## orthorhombic Ir1 Ru1 Si2 (space group Pmn2<sub>1</sub>, orthorhombic)
PBE results
electronic density of states near the Fermi level (within about 0.2 eV): 0.319 states/eV per atom

## TiTa (space group Cmmm), on the lattice of TiMo
PBE+SOC results
electronic density of states near the Fermi level (within about 0.2 eV): 1.471 states/eV per atom
average band velocity magnitude at E<sub>F</sub>: 3.776 10⁵ m/s

## hexagonal Sc1 Y1 (space group P-6m2, hexagonal)
PBEsol+SOC results
electronic density of states near the Fermi level (within about 0.2 eV): 1.958 states/eV per atom
average band velocity magnitude at E<sub>F</sub>: 2.357 10⁵ m/s

## hexagonal B1 Hf1 Ru1 (space group P-62m, hexagonal), on the lattice of HfFeB
r2SCAN results
electronic density of states near the Fermi level (within about 0.2 eV): 0.256 states/eV per atom

## CsCl-type ZrRu
AM05 results
electronic density of states near the Fermi level (within about 0.2 eV): 0.301 states/eV per atom
average band velocity magnitude at E<sub>F</sub>: 6.510 10⁵ m/s

## rhombohedral Ge1 S2 Zn1 (space group R-3m, rhombohedral)
PBE results
electronic density of states near the Fermi level (within about 0.2 eV): 0.057 states/eV per atom

## dhcp Al (space group P63/mmc), +0.75% shear strain between [1-100] and [11-20]
r2SCAN results
electronic density of states near the Fermi level (within about 0.2 eV): 0.363 states/eV per atom
average band velocity magnitude at E<sub>F</sub>: 13.55 10⁵ m/s
energy difference ΔE with respect to the unstrained lattice: 0.193 meV/atom
shear stress component: 0.426 GPa

## Ni2AgSn (space group Fm-3m), -1.5% uniaxial strain along [111]
LDA results
electronic density of states near the Fermi level (within about 0.2 eV): 0.536 states/eV per atom
average band velocity magnitude at E<sub>F</sub>: 6.402 10⁵ m/s
energy difference ΔE with respect to the unstrained lattice: 2.243 meV/atom
uniaxial stress (+ tensile, − compressive): -3.636 GPa

## cubic La3 Sn1 (space group Pm-3m, cubic)
PBEsol results
electronic density of states near the Fermi level (within about 0.2 eV): 1.316 states/eV per atom
average band velocity magnitude at E<sub>F</sub>: 3.365 10⁵ m/s

## NbTi (space group Pm-3m)
PBE+SOC results
electronic density of states near the Fermi level (within about 0.2 eV): 2.042 states/eV per atom
average band velocity magnitude at E<sub>F</sub>: 3.716 10⁵ m/s

## Ce1 Te3, two-dimensional crystal, -2% biaxial strain in its plane
LDA results
remark: doubtful
electronic density of states near the Fermi level (within about 0.2 eV): 1.606 states/eV per atom
spin polarisation near the Fermi level: 79.88 %

## hexagonal Ca1 In2 (space group P6<sub>3</sub>/mmc, hexagonal), -1.2% biaxial strain in the (0001) plane
revTPSS results
electronic density of states near the Fermi level (within about 0.2 eV): 0.159 states/eV per atom